TmAgSe2 (P212121), silver-site strontium by HSE (remark: 4f levels left out) → transition level ε(+/0) measured from the VBM 2.01 eV, transition level ε(+/0) measured down from the CBM 0.04 eV